DFT results

Within r2SCAN+rVV10, GaLa4PS2 (P2/m) is found to have a C11 of 118 GPa, a C12 of 38.4 GPa, a C13 of 51.2 GPa, a C22 of 120 GPa, a C23 of 55.6 GPa and a C33 of 109 GPa.